Simulation summary

Within RPBE on rescaled r2SCAN geometries, the W-N pair (W on Mo's site and interstitial N) in Mo in Im-3m (108-site supercell) (remark: not checked against measurements) is found to have a binding energy (most stable structure identified, positive for attraction and negative for repulsion) of 0.013 eV.
Within PBEsol on rescaled r2SCAN geometries, a pair of substitutional Ni and P atoms on the Cu sublattice of Cu in Fm-3m (108-site supercell, pair separation 2.29 Å, lattice-site separation 2.53 Å, 4 common host neighbors) (remark: the same calculation in r2SCAN missed its lab check on indium's pairs in Cu and Ag) is found to have a binding energy of the complex (positive if association is favoured) of 0.147 eV.